[HSE06 on r2SCAN geometries] amorphous oxide of Ga and Zn in the atomic ratio 1:1, Ga atom (neighbours O at 1.78, 1.84 and 1.88 Å; nearest metal Ga at 2.61 Å; 2.3 Å from the defect) at an O vacancy holding one H (charge 0; as H on metal; the missing O was bonded to 3 Ga; nearest metals Ga at 1.8 Å, Ga at 1.9 Å, Ga at 2.3 Å, Zn at 3.1 Å and Zn at 3.2 Å) (remark: not checked against measurements; a learned potential made the glass; this method's Ga and In couplings were 30 to 70% too small in two measured radicals; the isotropic part lacks core polarization; this form is never the stable one in HSE06): ⁶⁹Ga isotropic hyperfine coupling constant = 689 MHz, smallest-magnitude principal component of the ⁶⁹Ga HFC tensor = 632 MHz, intermediate-magnitude principal value of the ⁶⁹Ga hyperfine tensor = 639 MHz, ⁶⁹Ga hyperfine coupling Azz (largest-magnitude principal value) = 797 MHz